Computed values

CoFPZn in Cmc21, no. 36 by r2SCAN+rVV10 → energy of formation -1.19 eV/atom
SSnZn in P21, no. 4 by r2SCAN+rVV10 → energy of formation -0.58 eV/atom